First-principles data

tin interfacial diffusion at the coincidence-lattice interface of Cu(111) against Si3N4(0001) in its β phase (9:1 coincidence cell, rotation angle 0°, Si3N4 strained by -0.3% and -0.3%) was studied in DFT-r2SCAN (remark: this method missed its lab check; an idealized interface; may depend on the cell's width), where its change in diffusion activation energy from bulk to boundary (direction of lowest activation energy) equals -0.02 eV and its activation enthalpy of s·δ·D_gb relative to volume diffusion, lowest-energy direction equals -0.45 eV.